Crystal  Space group  Method  Remark  Heat of formation [eV/atom]
Fe4Co3Pt  I4/mmm  BEEF-vdW  doubtful: it includes the strain energy of another functional's geometry  0.0